Calculated properties

[HSE06 hybrid DFT] Si dangling bond (backed by two Ge and one O) with added SH near the interface of HfO2/SiO2 on Si0.75Ge0.25(001) strained to Si, 0.4 Å into the Si0.75Ge0.25 from interface 4, the lower (001) face of Si0.75Ge0.25 against SiO2 (remark: one site in one model; shallow levels aren't counted; a lower structure may be missing): thermodynamically stable charge state for all Fermi levels in the Si₀.₇₅Ge₀.₂₅ gap = 0.00 e
[r2SCAN meta-GGA] Si vacancy close to the SiO₂/strained Si₀.₇₅Ge₀.₂₅(001) interface (in-plane lattice constant of Si), 2.0 Å into the Si0.75Ge0.25 from interface 2, at a site bonded to 4 Si (remark: one site in one model; shallow levels aren't counted; the defect moves or rebonds away from this site; includes a wider rearrangement of the stack): thermodynamically stable charge state for all Fermi levels in the Si₀.₇₅Ge₀.₂₅ gap = 0.00 e